ZrS [P4/nmm, No. 129] by HISS -> mean density of states in a window of roughly ±0.4 eV centred on E$_F$ 0.472 states/eV per atom